{"formula": "RbSm2CuS4", "sg": "Cmcm, #63", "case": "calculated at 300 K", "xc": "r²SCAN", "size of cubic forces relative to harmonic forces in per cent for classical thermal motion": 21, "percentage share of four-phonon interactions in the scattering of heat-conducting phonons": 14, "tunnelling contribution as a percentage of thermal conductivity": 6}
{"formula": "BaSr(SO4)2", "sg": "P-3m1, #164", "xc": "r²SCAN", "S–O nearest-neighbor distance [Å]": 1.47, "Sr–O nearest-neighbor distance [Å]": 2.47, "Ba–O nearest-neighbor distance [Å]": 2.84}